DFT results

SiH<sub>2</sub>Cl* → SiH<sub>2</sub>* + Cl* on the Mo/Si-terminated (110) surface of tetragonal MoSi<sub>2</sub> was studied in r²SCAN+rVV10//rev-vdW-DF2 (remark: not checked against measurements), where its reaction energy (each species adsorbed separately) equals -0.58 eV. substitutional defect Mo_Zr in an unsupported 1T-ZrSe<sub>2</sub> sheet one monolayer thick was studied in HSE06 (remark: not checked against measurements), where its formation energy when neutral (from bcc Mo and hcp Zr) equals 3.82 eV. Within BEEF-vdW on rev-vdW-DF2 geometries, an ordered monolayer of the carboxylic acid C13H23F3O2 (R-COOH → RCOO* + ½ H2, R = 12,12,12-trifluorododecyl) on bare Cu(111) (3.64 molecules per nm², 1 per cell) (remark: not checked against measurements) is found to have a reaction energy per molecule (from the uncoated surface and the gas, negative if favourable) of -1.22 eV and a work function of the uncoated surface of 4.99 eV. Within r2SCAN, O vacancy near the amorphous Al<sub>2</sub>O<sub>3</sub>/amorphous InGaZnO<sub>4</sub> interface (0.2 Å into the amorphous InGaZnO4 from interface 1, total charge 0, reaction: the O vacancy + H2 → 2 H on its cations) (remark: one path at one site in one model; not checked against measurements) is found to have an energy of the initial state relative to the neutral site alone and H2 in the gas of 0.38 eV and an energy of the final state relative to the neutral site alone and H2 in the gas of 0.84 eV. Within HSE06 on r²SCAN geometries, a Ga atom (bonded to 5 O; to 6 O without the defect; 3.34 Å from the defect) at interstitial H (charge +1; as a hydroxyl; nearest metals Ga at 2.4 Å, Ga at 2.5 Å, Ga at 2.8 Å, Ga at 3.3 Å and Ga at 3.3 Å) in Ga<sub>2</sub>O<sub>3</sub> with an amorphous structure (remark: such values missed their lab check; a learned potential made the glass; includes a lasting rearrangement of the glass) is found to have a quadrupole coupling C_Q of ⁷¹Ga of 20.9 MHz. the Hf(OH)<sub>3</sub> + Cl⁻ channel of DEA to gaseous HfCl(OH)<sub>3</sub> was studied in r²SCAN-D4//ωB97X-D3(BJ) (remark: not checked against measurements), where its thermochemical threshold energy at 0 K equals 1.79 eV. electron-impact ion-pair formation from gas-phase CCl<sub>3</sub>O giving COCl<sub>2</sub>⁺ and Cl⁻ (parent molecule: trichloromethoxy radical) was studied in r²SCAN-D4//ωB97X-D3(BJ) (remark: not checked against measurements), where its thermochemical threshold energy at 0 K equals 7.07 eV. gaseous GaCl2(OSiMe3) (name: dichloro(trimethylsiloxo)gallium) was studied in r²SCAN-D4//ωB97X-D3(BJ) (remark: not checked against measurements), where its vertical ionization energy equals 9.76 eV, its adiabatic ionization energy equals 9.05 eV, its vertical electron affinity equals 0.30 eV, its adiabatic electron affinity equals 1.76 eV and its anion vertical detachment energy equals 3.24 eV.